Calculated properties

r²SCAN run on ScZrRuFe (F-43m), (110) face, d_slab = 11.1 Å (remark: doubtful: it includes the strain energy of another functional's geometry) finished: surface formation energy = 1.94 J m⁻²
r²SCAN run on CoPtNi2 (P4mm), (110) face, d_slab = 5.5 Å (remark: doubtful: it includes the strain energy of another functional's geometry) finished: surface formation energy = 2.21 J m⁻²
GGA-PBEsol run on Rh5Pd (P4/mmm), (110) face, d_slab = 5.7 Å finished: surface formation energy = 2.61 J m⁻²
LDA run on MgCo3Al2 (P4/mmm), (110) face, d_slab = 4.0 Å (remark: doubtful: it includes the strain energy of another functional's geometry) finished: surface formation energy = 2.26 J m⁻²
r²SCAN run on InAl2P2Sb (I-4m2), (100) face, d_slab = 8.2 Å finished: surface formation energy = 0.73 J m⁻²
HSE run on Zr3RhN (Cmcm), (110) face, d_slab = 9.4 Å (remark: doubtful: it includes the strain energy of another functional's geometry) finished: surface formation energy = 2.13 J m⁻²
r2SCAN+SOC run on barium thioaluminate (BaAl2S4) (P4/nbm), (100) face, d_slab = 7.7 Å (remark: doubtful: it includes the strain energy of another functional's geometry) finished: surface formation energy = 0.27 J m⁻²
GGA-PBEsol run on Au6Cu7 (R-3m), (10-11) face, d_slab = 8.4 Å finished: surface formation energy = 1.31 J m⁻²
r²SCAN run on Sc2CuGe2 (C2/m), (010) face, d_slab = 6.0 Å finished: surface formation energy = 1.65 J m⁻²
HSE run on dihafnium silicide (Hf2Si) (P-62m), (10-10) face, d_slab = 6.3 Å (remark: doubtful: it includes the strain energy of another functional's geometry) finished: surface formation energy = 2.39 J m⁻²
PET-MAD-S 1.6 (machine-learned potential) run on La2AgCu (Pmn21), (010) face, d_slab = 15.0 Å finished: surface formation energy = 0.96 J m⁻²
PBEsol+SOC run on TiMn2O6 (P-31m), (10-10) face, d_slab = 4.1 Å (remark: not the ground state; doubtful: it includes the strain energy of another functional's geometry) finished: surface formation energy = 2.18 J m⁻²
PET-MAD-S 1.6 (machine-learned potential) run on NbMo2 (P-3m1), (10-10) face, d_slab = 15.5 Å finished: surface formation energy = 2.96 J m⁻²
HSE run on In2VO5 (Cmcm), (001) face, d_slab = 10.3 Å (remark: doubtful: it includes the strain energy of another functional's geometry) finished: surface formation energy = 0.50 J m⁻²
GGA-PBEsol run on V3Ru (Fm-3m), (110) face, d_slab = 10.4 Å finished: surface formation energy = 3.12 J m⁻²
GGA-PBEsol run on PdNi2P (Cmcm), (001) face, d_slab = 13.0 Å finished: surface formation energy = 2.20 J m⁻²
N12 run on CsPdBr3 (C2/c), (110) face, d_slab = 12.7 Å (remark: doubtful: it includes the strain energy of another functional's geometry) finished: surface formation energy = 0.05 J m⁻²
HSE run on Rb2ZrCl2I4 (C2/m), (001) surface, 19.2 Å film finished: surface formation energy = 0.03 J m⁻²
vdW-DF2 run on barium oxide (BaO) (P63/mmc), (10-10) face, d_slab = 15.6 Å (remark: doubtful: it includes the strain energy of another functional's geometry) finished: surface formation energy = 0.50 J m⁻²
optB88-vdW run on MnPdP (P4/nmm), (100) face, d_slab = 9.1 Å (remark: doubtful: it includes the strain energy of another functional's geometry) finished: surface formation energy = 1.74 J m⁻²
r²SCAN run on CaScZnGa (F-43m), (110) face, d_slab = 12.2 Å finished: surface formation energy = 0.91 J m⁻²
PET-OMat-S (machine-learned potential) run on In5P2AsSb2 (Imm2), (100) face, d_slab = 8.7 Å finished: surface formation energy = 0.41 J m⁻²
HSEsol run on MgScNiCu (F-43m), (110) surface, 6.6 Å film (remark: doubtful: it includes the strain energy of another functional's geometry) finished: surface formation energy = 1.38 J m⁻²
GGA-PBEsol run on V11Mo (Immm), (001) surface, 6.3 Å film finished: surface formation energy = 2.82 J m⁻²
HSE run on half-Heusler TiIrAs, (110) face, d_slab = 6.2 Å (remark: doubtful: it includes the strain energy of another functional's geometry) finished: surface formation energy = 1.99 J m⁻²
MACE-MPA-0 (machine-learned potential) run on pentamagnesium digallide (Mg5Ga2) (C2/c), (001) face, d_slab = 4.5 Å finished: surface formation energy = 0.66 J m⁻²
GGA-PBEsol run on Sc8C2N3 (C2/m), (110) surface, 5.5 Å film finished: surface formation energy = 1.68 J m⁻²
HSE03 run on AgAuPdSn (P3m1), (11-20) face, d_slab = 7.7 Å (remark: doubtful: it includes the strain energy of another functional's geometry) finished: surface formation energy = 0.65 J m⁻²
PET-OMat-S (machine-learned potential) run on YMnPdSi2 (I-4m2), (100) surface, 8.0 Å film finished: surface formation energy = 1.57 J m⁻²
vdW-DF-C09 run on Cu2GeSeTe2 (Imm2), (100) face, d_slab = 4.2 Å (remark: doubtful: it includes the strain energy of another functional's geometry) finished: surface formation energy = 0.50 J m⁻²
HSEsol run on Mg3La4Y (P4/mmm), (110) face, d_slab = 8.2 Å (remark: doubtful: it includes the strain energy of another functional's geometry) finished: surface formation energy = 0.86 J m⁻²
SevenNet-l3i5 (machine-learned potential) run on GdPdIn (P-62m), (10-10) surface, 6.6 Å film finished: surface formation energy = 0.91 J m⁻²